First-principles data

Pb2SSe, sheet by r²SCAN (remark: doubtful) → valence band maximum below the vacuum level 4.51 eV